formula, case, method, remark, smallest bond length between Ni of the adsorbate and Al of the surface [Å], smallest bond length between N of the adsorbate and Al of the surface [Å], longest intra-adsorbate C-C bond length [Å], longest nickel-nitrogen bond length in the adsorbate [Å], longest carbon-nitrogen bond length in the adsorbate [Å]
Ni(iPr-amd)2 adsorbed on Al-terminated Ni2Al3(10-11), "iPr-amd: N,N'-diisopropylacetamidinate", rev-vdW-DF2, "some starts fell apart, so it may be short-lived", 2.42, 2.08, 1.54, 2.14, 1.52